First-principles data

amorphous SiO₂ surface carrying 4.1 × 10¹⁴ OH/cm², band of the bend of OH bonded to Hf and Si (one mode per cell) at the reacting site before the step O-H* + O-HfI3* → (O)2HfI2* + HI (earlier: HfI4 binds at O-H and loses I as HI), 1.5 nm² supercell by PBEsol (remark: not checked against measurements; one small patch, and a learned potential made the glass) → per-cell infrared absorption intensity for light polarized normal to the surface 59 km/mol